compound & symmetry & system & functional & remark & defect formation energy [eV] \\
\hline
CaIrGaAl & R3m & neutral Al vacancy, 52-atom cell, from the pure elements & r2SCAN & - & 2.46 \\
TiMnIrSn & F-43m, no. 216 & neutral point defect Ir_Mn, 32-site supercell, all Δμ = 0 relative to the elemental phases & MACE-MPA-0 (machine-learned potential) & - & -0.30 \\
Sc2Ni5Cu5 & Pmmm & neutral Sc vacancy (next to 10 Cu and 8 Ni), 24-atom cell, from the pure elements & r2SCAN & - & 3.63 \\
Sc6PtBi2 & P31m, no. 157 & neutral point defect Pt_i, 27-site supercell, all Δμ = 0 relative to the elemental phases & HSE06 & doubtful: it includes the strain energy of another functional's geometry & -1.01 \\
ScCu6O8 & Fm-3m, no. 225 & neutral point defect V_O, 30-site supercell, all Δμ = 0 relative to the elemental phases & MACE-MPA-0 (machine-learned potential) & - & 2.14 \\
HfZrRuRh & F-43m, no. 216 & neutral point defect V_Hf, 32-site supercell, all Δμ = 0 relative to the elemental phases & r2SCAN & - & 2.18 \\
HfZrNb2N4 & P3m1, no. 156 & neutral point defect Nb_Zr, 32-site supercell, all Δμ = 0 relative to the elemental phases & r2SCAN & - & 1.13 \\
Ge4SeTe3 & Cm & neutral Se vacancy, 32-atom cell, from the pure elements & PET-MAD-S 1.6 (machine-learned potential) & - & 2.18 \\
AgCu9 & P4/m & neutral Cu vacancy (next to 12 Cu), 30-atom cell, Cu-rich & HSE06 & doubtful: it includes the strain energy of another functional's geometry & 1.02 \\
Nb2RhAu2 & Immm, no. 71 & neutral point defect Nb_Au, 35-site supercell, all Δμ = 0 relative to the elemental phases & r2SCAN+D3(BJ) & - & 0.55 \\
Ti6CoSb2 & P-62m, no. 189 & neutral point defect V_Sb, 27-site supercell, all Δμ = 0 relative to the elemental phases & MS1 & doubtful: it includes the strain energy of another functional's geometry & 4.02 \\
TlCuZrSe3 & Cmcm, no. 63 & neutral point defect Zr_i, 36-site supercell, all Δμ = 0 relative to the elemental phases & r2SCAN & - & 1.12 \\
Sc6AlN7 & C2/m & neutral N vacancy (site 4 of 4), 42-atom cell, from the pure elements & PBEsol & - & 2.85 \\
SrScPO & Pmc21 & neutral O vacancy, 32-atom cell, from the pure elements & PBEsol & - & 6.68 \\
In6N5As & P31m & neutral As interstitial, 36-atom cell, from the pure elements & HSE06 & - & 3.88 \\
HfPdZn4 & P4/mmm, no. 123 & neutral point defect Pd_Zn (8-fold site), 24-site supercell, all Δμ = 0 relative to the elemental phases & PBEsol & - & -0.37 \\
NaPd3Si2 & Imm2, no. 44 & neutral point defect V_Si (site 2 of 2), 36-site supercell, all Δμ = 0 relative to the elemental phases & PBEsol & - & 2.33 \\
Cd2Zn5S6Te & R3m, no. 160 & neutral point defect Cu_i, 42-site supercell, all Δμ = 0 relative to the elemental phases & r2SCAN & - & 2.51 \\
TiPt4S10 & P-3m1, no. 164 & neutral point defect V_S (site 4 of 5), 45-site supercell, all Δμ = 0 relative to the elemental phases & rVV10 & - & 1.83 \\
Y3VPd12 & P4/mmm & neutral B interstitial, 32-atom cell, from the pure elements & PBEsol & - & -1.26 \\
VTa4NbC6 & P-3m1, no. 164 & neutral vanadium-on-Ta antisite (site 1 of 2), 48-site supercell, all Δμ = 0 relative to the elemental phases & PBEsol & - & 0.48 \\
HfZr6N7 & C2/m & neutral N vacancy (site 3 of 4), 28-atom cell, from the pure elements & HSE06 & doubtful: it includes the strain energy of another functional's geometry & 3.23 \\
Sr2Ir4InGe3 & P-4m2, no. 115 & neutral point defect Ge_Ir (site 1 of 3), 30-site supercell, all Δμ = 0 relative to the elemental phases & HSE06 & doubtful: it includes the strain energy of another functional's geometry & 2.09 \\
HfNi4Al3 & R-3m & neutral Ni-on-Hf antisite, 32-atom cell, from the pure elements & PBEsol & - & 1.03 \\